Calculated properties

formula	symmetry	system	functional	result
Sr2ZnPAs	Cmc21	at 4 GPa	HSE12	computed lowest direct bandgap 1.689 eV; median optical transition energy E$_{med}$ 4.713 eV
barium strontium tungsten sulfide Ba$_{2}$SrWS$_{6}$	#12	-	SG4	computed lowest direct bandgap 0.436 eV